| Crystal | Symmetry | Method | Remark | Energy of mixing from HgB2SnO6 and HgAl2SnO6 in the R-3 structure [meV/atom] |
|---|---|---|---|---|
| HgAlBSnO6 | R3 | DFT (LDA) | doubtful: it includes the strain energy of another functional's geometry | 156.1 |